At the HSE06 hybrid DFT level, chalcopyrite copper aluminium diselenide in I4̄2d shows a formation enthalpy of -0.81 eV per atom.